Calculated properties

When the second transition state in the aqueous cleavage of the Si-O bond of Si(OSiH3)2F-OSiH3 (a cluster model of SiO2) by HF with acetic acid (3 further explicit waters, etchant at 1 mol/L, its parts already together, associative path; at this point: H transfer) is calculated with ωB97M-V/SMD//B3LYP-D4, the WBI(Si–O_leaving) is 0.44, the IAO partial charge of the central Si is 1.96 e and the IAO-derived partial atomic charge on the O being displaced is -0.90 e.
We ran ωB97M-V/SMD//B3LYP-D4 on the first transition state in the aqueous cleavage of the Si-O bond of Si(OH)3-OAl(OH)3⁻ (a cluster model of a silicate of Al) by HF2⁻ (3 further explicit waters, etchant at 1 mol/L, associative path; at this point: Si-F forms) (remark: continuum solvation is poor at so high a charge) and found that its WBI(Si–O_leaving) is 0.76, its IAO partial charge of the central Si is 1.89 e, its IAO-derived partial atomic charge on the O being displaced is -1.08 e and its Wiberg bond order of the Si–F bond being formed is 0.27.
We ran ωB97M-V/SMD//B3LYP-D4 on the first intermediate in the aqueous cleavage of the Si-O bond of Si(OH)F2-OSiH3 (a cluster model of SiO2) by water (helped by H2SO4) (3 further explicit waters, etchant at 1 mol/L, its parts already together, associative path; at this point: adduct) and found that its WBI(Si–O_leaving) is 0.67, its IAO partial charge of the central Si is 1.99 e and its IAO-derived partial atomic charge on the O being displaced is -1.02 e.
We ran ωB97M-V/SMD//B3LYP-D4 on the second transition state in the aqueous cleavage of the Si-O bond of Si(OH)2-O in the ring Si(OH)2O(SiH2O)3 (a cluster model of SiO2) by OH⁻ (3 further explicit waters, etchant at 1 mol/L, associative path; at this point: Si-O breaks) and found that its WBI(Si–O_leaving) is 0.22, its IAO partial charge of the central Si is 1.89 e and its IAO-derived partial atomic charge on the O being displaced is -1.03 e.
When the second transition state in the aqueous cleavage of the Si-O bond of Si(OSiH3)2(OH)-OSiH3 (a cluster model of SiO2) by HF with HCl (3 further explicit waters, etchant at 1 mol/L, its parts already together, associative path; at this point: H transfer) is calculated with ωB97M-V/SMD//B3LYP-D4, the WBI(Si–O_leaving) is 0.47, the IAO partial charge of the central Si is 1.93 e and the IAO-derived partial atomic charge on the O being displaced is -0.90 e.
When the second intermediate species formed as NH3 splits the silicon–oxygen bond of Si(OH)F2-OSiH3 (a cluster mimicking SiO2) in aqueous solution (3 further explicit waters, etchant at 1 mol/L, associative path; at this point: adduct) is calculated with ωB97M-V/SMD//B3LYP-D4, the WBI(Si–O_leaving) is 0.58, the IAO partial charge of the central Si is 1.90 e, the IAO-derived partial atomic charge on the O being displaced is -1.04 e and the WBI(Si–N, new bond) is 0.44.
When the second transition state in the aqueous cleavage of the Si-O bond of Si(OH)3-OH by HF with H3PO4 (3 further explicit waters, etchant at 1 mol/L, its parts already together, associative path; at this point: H transfer) is calculated with ωB97M-V/SMD//B3LYP-D4, the WBI(Si–O_leaving) is 0.48, the IAO partial charge of the central Si is 1.92 e and the IAO-derived partial atomic charge on the O being displaced is -0.80 e.
When the second transition state in the aqueous cleavage of the Si-O bond of Si(OH)-O at a corner of the cage Si4O6, whose other corners bear H (a cluster model of SiO2) by F⁻ (3 further explicit waters, etchant at 1 mol/L, associative path; at this point: Si-O breaks) is calculated with ωB97M-V/SMD//B3LYP-D4, the WBI(Si–O_leaving) is 0.26, the IAO partial charge of the central Si is 1.93 e and the IAO-derived partial atomic charge on the O being displaced is -1.02 e.
When the first transition state in the aqueous cleavage of the Si-O bond of Si(OH)3-OB(OH)2 (a cluster model of borosilicate glass) by HF (3 further explicit waters, etchant at 1 mol/L, associative path; at this point: Si-F forms) is calculated with ωB97M-V/SMD//B3LYP-D4, the WBI(Si–O_leaving) is 0.68, the IAO partial charge of the central Si is 1.93 e, the IAO-derived partial atomic charge on the O being displaced is -0.87 e and the Wiberg bond order of the Si–F bond being formed is 0.19.
When the second intermediate along the reaction coordinate for Si–O cleavage by NH2O⁻ in water (SiO2 modeled as a Si(OSiH3)3-OH cluster) (3 further explicit waters, etchant at 1 mol/L, associative path; at this point: adduct) is calculated with ωB97M-V/SMD//B3LYP-D4, the WBI(Si–O_leaving) is 0.55, the IAO partial charge of the central Si is 1.78 e and the IAO-derived partial atomic charge on the O being displaced is -0.90 e.
We ran ωB97M-V/SMD//B3LYP-D4 on the third transition state in the aqueous cleavage of the Si-O bond of Si(OSiH3)(OH)2-OSiH3 (a cluster model of SiO2) by water (helped by H3PO4) (3 further explicit waters, etchant at 1 mol/L, associative path; at this point: Si-O breaks and H transfer) and found that its WBI(Si–O_leaving) is 0.40, its IAO partial charge of the central Si is 1.87 e and its IAO-derived partial atomic charge on the O being displaced is -0.91 e.
When the first transition state in the aqueous cleavage of the Si-O bond of Si(CH2Cl)(OH)2-OSiH3 (a cluster model of a low-k film or a silane's monolayer) by water (helped by H3PO4) (3 further explicit waters, etchant at 1 mol/L, associative path; at this point: Si-O forms and H transfer) is calculated with ωB97M-V/SMD//B3LYP-D4, the WBI(Si–O_leaving) is 0.56, the IAO partial charge of the central Si is 1.76 e, the IAO-derived partial atomic charge on the O being displaced is -1.01 e and the Wiberg bond order of the Si–O bond being formed is 0.47.
We ran ωB97M-V/SMD//B3LYP-D4 on the fifth intermediate in the aqueous cleavage of the Si-O bond of Si(NH2)2(OH)-OSiH3 (a cluster model of silicon oxynitride) by acid hydrolysis with H3O⁺ (3 further explicit waters, etchant at 1 mol/L, associative path; at this point: adduct) and found that its WBI(Si–O_leaving) is 0.38, its IAO partial charge of the central Si is 1.81 e and its IAO-derived partial atomic charge on the O being displaced is -0.84 e.
When the second intermediate in the aqueous cleavage of the Si-O bond of SiF3-OSi(OH)3 (a cluster model of SiO2) by NH3 (3 further explicit waters, etchant at 1 mol/L, associative path; at this point: adduct) is calculated with ωB97M-V/SMD//B3LYP-D4, the WBI(Si–O_leaving) is 0.60, the IAO partial charge of the central Si is 1.95 e, the IAO-derived partial atomic charge on the O being displaced is -1.02 e and the WBI(Si–N, new bond) is 0.44.
We ran ωB97M-V/SMD//B3LYP-D4 on the second intermediate in the aqueous cleavage of the Si-O bond of Si(OSiH3)(OH)2-OSiH3 (a cluster model of SiO2) by H3PO4 with H3O⁺ (3 further explicit waters, etchant at 1 mol/L, its parts already together, associative path; at this point: adduct) and found that its WBI(Si–O_leaving) is 0.41, its IAO partial charge of the central Si is 1.88 e and its IAO-derived partial atomic charge on the O being displaced is -0.85 e.
When the third transition state in the aqueous cleavage of the Si-O bond of Si(OSiH3)(OH)2-OSiH3 (a cluster model of SiO2) by water (helped by F⁻) (3 further explicit waters, etchant at 1 mol/L, associative path; at this point: H transfer) is calculated with ωB97M-V/SMD//B3LYP-D4, the WBI(Si–O_leaving) is 0.42, the IAO partial charge of the central Si is 1.87 e and the IAO-derived partial atomic charge on the O being displaced is -0.89 e.
We ran ωB97M-V/SMD//B3LYP-D4 on the third intermediate in the aqueous cleavage of the Si-O bond of SiF3-OSi(NH2)3 (a cluster model of silicon oxynitride) by water (3 further explicit waters, in pure water, associative path; at this point: adduct) and found that its WBI(Si–O_leaving) is 0.40, its IAO partial charge of the central Si is 2.02 e and its IAO-derived partial atomic charge on the O being displaced is -0.86 e.
We ran ωB97M-V/SMD//B3LYP-D4 on the fourth transition state in the aqueous cleavage of the Si-O bond of SiF3-OSO2OH (a cluster model of SiO2 in sulfuric acid) by acid hydrolysis with H3O⁺ (3 further explicit waters, etchant at 1 mol/L, associative path; at this point: Si-O breaks) and found that its WBI(Si–O_leaving) is 0.26, its IAO partial charge of the central Si is 2.07 e and its IAO-derived partial atomic charge on the O being displaced is -0.94 e.
We ran ωB97M-V/SMD//B3LYP-D4 on the first transition state in the aqueous cleavage of the Si-O bond of Si(OH)3-OH by HF with H3O⁺ (3 further explicit waters, etchant at 1 mol/L, its parts already together, associative path; at this point: Si-F forms and 3 H transfers) and found that its WBI(Si–O_leaving) is 0.61, its IAO partial charge of the central Si is 1.92 e, its IAO-derived partial atomic charge on the O being displaced is -0.87 e and its Wiberg bond order of the Si–F bond being formed is 0.23.
We ran ωB97M-V/SMD//B3LYP-D4 on the second intermediate in the aqueous cleavage of the Si-O bond of Si(OH)3-OSiH3 (a cluster model of SiO2) by HF with H3O⁺ (3 further explicit waters, etchant at 1 mol/L, its parts already together, associative path; at this point: adduct) and found that its WBI(Si–O_leaving) is 0.36, its IAO partial charge of the central Si is 1.94 e, its IAO-derived partial atomic charge on the O being displaced is -0.86 e and its WBI(Si–F, new bond) is 0.54.
When the second intermediate in the aqueous cleavage of the Si-O bond of Si(NH2)2(OH)-OSiH3 (a cluster model of silicon oxynitride) by H3PO4 (3 further explicit waters, etchant at 1 mol/L, associative path; at this point: adduct) is calculated with ωB97M-V/SMD//B3LYP-D4, the WBI(Si–O_leaving) is 0.70, the IAO partial charge of the central Si is 1.86 e and the IAO-derived partial atomic charge on the O being displaced is -1.02 e.
We ran ωB97M-V/SMD//B3LYP-D4 on the second intermediate in the aqueous cleavage of the Si-O bond of Si(OH)3-OSiH3 (a cluster model of SiO2) by H3PO4 with H3O⁺ (3 further explicit waters, etchant at 1 mol/L, its parts already together, associative path; at this point: adduct) and found that its WBI(Si–O_leaving) is 0.44, its IAO partial charge of the central Si is 1.90 e and its IAO-derived partial atomic charge on the O being displaced is -0.85 e.
When the first intermediate in the aqueous cleavage of the Si-O bond of SiF3-OSiH3 (a cluster model of SiO2) by F⁻ with NH4⁺ (3 further explicit waters, etchant at 1 mol/L, its parts already together, associative path; at this point: adduct) is calculated with ωB97M-V/SMD//B3LYP-D4, the WBI(Si–O_leaving) is 0.68, the IAO partial charge of the central Si is 2.04 e and the IAO-derived partial atomic charge on the O being displaced is -1.01 e.
We ran ωB97M-V/SMD//B3LYP-D4 on the fifth transition state in the aqueous cleavage of the Si-O bond of Si(OH)F2-OSiH3 (a cluster model of SiO2) by H2F3⁻ (3 further explicit waters, etchant at 1 mol/L, associative path; at this point: Si-O breaks and H transfer) and found that its WBI(Si–O_leaving) is 0.07, its IAO partial charge of the central Si is 2.03 e and its IAO-derived partial atomic charge on the O being displaced is -0.88 e.
We ran ωB97M-V/SMD//B3LYP-D4 on the first transition state in the aqueous cleavage of the Si-O bond of Si(OH)2F-OSiH3 (a cluster model of SiO2) by water (helped by acetic acid) (3 further explicit waters, etchant at 1 mol/L, associative path; at this point: Si-O forms) and found that its WBI(Si–O_leaving) is 0.67, its IAO partial charge of the central Si is 1.95 e, its IAO-derived partial atomic charge on the O being displaced is -1.01 e and its Wiberg bond order of the Si–O bond being formed is 0.21.
When the third transition state in the aqueous cleavage of the Si-O bond of Si(OH)3-OCH3 (a cluster model of deposited SiO2) by HF2⁻ (3 further explicit waters, etchant at 1 mol/L, associative path; at this point: Si-O breaks) is calculated with ωB97M-V/SMD//B3LYP-D4, the WBI(Si–O_leaving) is 0.24, the IAO partial charge of the central Si is 1.93 e and the IAO-derived partial atomic charge on the O being displaced is -0.59 e.
We ran ωB97M-V/SMD//B3LYP-D4 on the third transition state in the aqueous cleavage of the Si-O bond of Si(OSiH3)3-OH (a cluster model of SiO2) by HF2⁻ (3 further explicit waters, etchant at 1 mol/L, associative path; at this point: Si-O breaks) and found that its WBI(Si–O_leaving) is 0.20, its IAO partial charge of the central Si is 1.95 e and its IAO-derived partial atomic charge on the O being displaced is -0.76 e.
We ran ωB97M-V/SMD//B3LYP-D4 on the second intermediate species formed as HF splits the silicon–oxygen bond of Si(OH)3-OSiH3 (a cluster mimicking SiO2) in aqueous solution (2 further explicit waters, etchant at 1 mol/L, associative path; at this point: adduct) and found that its WBI(Si–O_leaving) is 0.38, its IAO partial charge of the central Si is 1.93 e, its IAO-derived partial atomic charge on the O being displaced is -0.85 e and its WBI(Si–F, new bond) is 0.52.
When the SiO2 model cluster Si(OSiH3)(OH)2-OSiH3 at the third transition state of its silicon–oxygen bond cleavage by NH3 in aqueous medium (3 further explicit waters, etchant at 1 mol/L, associative path; at this point: 3 H transfers) is calculated with ωB97M-V/SMD//B3LYP-D4, the WBI(Si–O_leaving) is 0.48, the IAO partial charge of the central Si is 1.79 e and the IAO-derived partial atomic charge on the O being displaced is -0.98 e.
We ran ωB97M-V/SMD//B3LYP-D4 on the third transition state in the aqueous cleavage of the Si-O bond of SiF3-OSiF3 (a cluster model of SiO2) by HF with H3O⁺ (3 further explicit waters, etchant at 1 mol/L, its parts already together, associative path; at this point: H transfer) and found that its WBI(Si–O_leaving) is 0.39, its IAO partial charge of the central Si is 2.01 e and its IAO-derived partial atomic charge on the O being displaced is -0.92 e.
We ran ωB97M-V/SMD//B3LYP-D4 on the third transition state in the aqueous cleavage of the Si-O bond of SiF3-OGe(OH)3 (a cluster model of SiGe's oxide) by F⁻ (3 further explicit waters, etchant at 1 mol/L, associative path; at this point: 3 H transfers) and found that its WBI(Si–O_leaving) is 0.50, its IAO partial charge of the central Si is 1.95 e and its IAO-derived partial atomic charge on the O being displaced is -0.95 e.
When the second transition state in the aqueous cleavage of the Si-O bond of SiH-O at a corner of the cage Si4O6, whose other corners bear H (a cluster model of hydrogen silsesquioxane) by water (3 further explicit waters, in pure water, associative path; at this point: 2 H transfers) is calculated with ωB97M-V/SMD//B3LYP-D4, the WBI(Si–O_leaving) is 0.66, the IAO partial charge of the central Si is 1.58 e and the IAO-derived partial atomic charge on the O being displaced is -1.01 e.